{"compound": "a-In2O3", "system": "one H2 molecule, most stable site in a single supercell, center 2.63 Å from the nearest unperturbed host atom, shortest guest–host distance d(H–O) = 2.37 Å, static", "method": "r2SCAN+rVV10", "remark": "a learned potential made the glass; for the intact gas, which may also react with the glass", "highest harmonic vibrational wavenumber of the guest in the rigid glass [cm-1]": 4180, "2nd largest harmonic wavenumber of the guest species with the host immobilized [cm-1]": 580, "harmonic wavenumber ν̃ of the 3rd highest guest mode in a rigid glass matrix [cm-1]": 510, "4th largest harmonic wavenumber of the guest species with the host immobilized [cm-1]": 430, "5th largest harmonic wavenumber of the guest species with the host immobilized [cm-1]": 380, "6th largest harmonic wavenumber of the guest species with the host immobilized [cm-1]": 290}
{"compound": "α-cristobalite SiO2(101) with 4.9 single silanols per nm²", "system": "reaction O-ZrI3* + H2O → O-ZrI2(OH)* + HI (co-reactant's ligand exchange; following O-H* + ZrI4 → O-ZrI3* + HI; the grafted Zr is bonded to one O and one OH of the surface), 1.63 nm² cell", "method": "HSE06-D3(BJ)//r2SCAN+rVV10", "remark": "r2SCAN+rVV10 missed its lab check on barriers", "E_act (adsorbed reactants → TS) [eV]": 1.27, "ΔETS (vs. separated reactants) [eV]": 0.19, "back-reaction barrier from the surface-bound products [eV]": 0.46, "overall barrier for reaction and desorption, taken as the largest uphill energy difference from any earlier to any later state [eV]": 1.38}